First-principles data

Compound; Case; Theory; Remark; Quadrupole coupling C_Q of ¹¹⁵In [MHz]; Field-gradient asymmetry η
amorphous InGaZnO4; "In atom (bonded to 5 O; 3.87 Å from the defect) at interstitial H (charge +1; as a hydroxyl; nearest metals Zn at 2.3 Å, Zn at 2.4 Å, Zn at 2.5 Å, In at 2.5 Å and In at 2.7 Å)"; r²SCAN; "such values missed their lab check, which had only other elements; a learned potential made the glass; the sign means little, as η is near 1"; 265; 0.92